Y3PTe2, (10-10)-oriented film, about 11 Å thick (on the ordered crystal's own axes), with S for the outermost Te by HSE06 → density of states within about 0.2 eV of the Fermi level 0.444 states/eV per atom
Sr4Zn in I4/m, (101) surface, 3.7 Å film by PBEsol → density of states within about 0.2 eV of the Fermi level 1.189 states/eV per atom
V3Ti in P4/nmm by BEEF-vdW → density of states within about 0.2 eV of the Fermi level 1.788 states/eV per atom
SnAg4 in I4/m by HSE06 → density of states within about 0.2 eV of the Fermi level 0.224 states/eV per atom
Rh2V3Ta3(10-10) in R32, 8.0 Å film by PBEsol → density of states within about 0.2 eV of the Fermi level 1.220 states/eV per atom
AlGaPd(1 0 0) in I4mm, 6.7 Å film by HSE06 → density of states within about 0.2 eV of the Fermi level 0.346 states/eV per atom
triclinic WCuO4(1 1 0), 6.9 Å film by PBEsol (remark: not the ground state) → density of states within about 0.2 eV of the Fermi level 0.248 states/eV per atom, spin polarisation near the Fermi level -83.99 %, largest spin moment on one atom 0.658 μB
AgZr5 in P4/mmm by PBEsol → density of states within about 0.2 eV of the Fermi level 1.024 states/eV per atom, shear modulus (Hill average) 37.00 GPa, Young's modulus (Hill average) 99.01 GPa, elastic constant C11 154.0 GPa, elastic constant C12 52.61 GPa, elastic constant C13 92.92 GPa
AlRh8(1 1 0) in I4/mmm, 11.3 Å film by r2SCAN → density of states within about 0.2 eV of the Fermi level 1.357 states/eV per atom
Sn4Zn2Sr3 in C2/m by r2SCAN → density of states within about 0.2 eV of the Fermi level 0.218 states/eV per atom
In2CoSc3(1 1 0) in P4/mmm, 4.5 Å film by HSE06 → density of states within about 0.2 eV of the Fermi level 0.415 states/eV per atom, spin polarisation near the Fermi level -39.33 %, largest spin moment on one atom 1.795 μB
Co3MoTi4(1 1 0) in P4/mmm, 6.4 Å film by PBEsol → density of states within about 0.2 eV of the Fermi level 1.007 states/eV per atom
Sn3TeSe3(1 0 0) in P2_1/m, 8.8 Å film by SOGGA → density of states within about 0.2 eV of the Fermi level 0.315 states/eV per atom
Zn4CuSc5(1 1 0) in P4/mmm, 9.3 Å film by HSE06 → density of states within about 0.2 eV of the Fermi level 0.766 states/eV per atom
Sn4Cu in P4/nbm by PBEsol+D3(BJ) → density of states within about 0.2 eV of the Fermi level 0.436 states/eV per atom
Al5CuNi3Ir(1 1 0) in P4mm, 8.2 Å film by HISS → density of states within about 0.2 eV of the Fermi level 0.323 states/eV per atom
Al3Pd2Sc3Si(10-10) in P-62m, 12.2 Å film by r2SCAN+SOC → density of states within about 0.2 eV of the Fermi level 0.471 states/eV per atom
TiZrN(0 0 1) in C2/m, 9.9 Å film by vdW-DF-C09 → density of states within about 0.2 eV of the Fermi level 0.998 states/eV per atom
PtCaBa(1 0 0) in P4/nmm, 9.4 Å film by HSE06 → density of states within about 0.2 eV of the Fermi level 0.425 states/eV per atom
Mn2Ca2P2N(0 1 0) in C2/m, 3.7 Å film by HSE06 → density of states within about 0.2 eV of the Fermi level 0.138 states/eV per atom
BaAg2Al in P63/mmc, (10-10) surface, 4.0 Å film by HSE06 → density of states within about 0.2 eV of the Fermi level 0.687 states/eV per atom
LaVNiP2 in I-4m2 by vdW-DF → density of states within about 0.2 eV of the Fermi level 0.593 states/eV per atom, spin polarisation near the Fermi level 16.01 %, largest spin moment on one atom 1.284 μB
WTi3(0 0 1) in Cmcm, 4.4 Å film by TM → density of states within about 0.2 eV of the Fermi level 1.575 states/eV per atom
Ni2Co(0 0 1) in Immm, 14.7 Å film by HISS (remark: doubtful: the cells may be in different spin or electronic states, so their differences needn't come from the stated change) → density of states within about 0.2 eV of the Fermi level 0.282 states/eV per atom, spin polarisation near the Fermi level -18.41 %, largest spin moment on one atom 2.225 μB
TaAsTe in Immm, (100) surface, 3.6 Å film by HSE06 → density of states within about 0.2 eV of the Fermi level 0.443 states/eV per atom
Zn5Zr4Ca(1 1 0) in P4/mmm, 4.7 Å film by vdW-DF-C09 → density of states within about 0.2 eV of the Fermi level 1.076 states/eV per atom
TiAl2 in I41/amd, (001) surface, 18.1 Å film by WC → density of states within about 0.2 eV of the Fermi level 0.446 states/eV per atom
rutile CrO2 in P42/mnm, (100) surface, 6.6 Å film by PBEsol → density of states within about 0.2 eV of the Fermi level 0.420 states/eV per atom, spin polarisation near the Fermi level 99.87 %, largest spin moment on one atom 2.238 μB
Fe3Pt2Ni in C2/m, (100) surface, 19.2 Å film by r2SCAN → density of states within about 0.2 eV of the Fermi level 0.615 states/eV per atom, spin polarisation near the Fermi level -53.91 %, largest spin moment on one atom 3.254 μB
Ti2NAs(11-20) in R3m, 9.4 Å film by r2SCAN+D3(BJ) → density of states within about 0.2 eV of the Fermi level 0.430 states/eV per atom
PtNbGe(0 0 1) in Pnma, 15.0 Å film by r2SCAN → density of states within about 0.2 eV of the Fermi level 0.578 states/eV per atom
Y5SiSe5(1 0 0) in C2/m, 12.1 Å film by LDA → density of states within about 0.2 eV of the Fermi level 0.296 states/eV per atom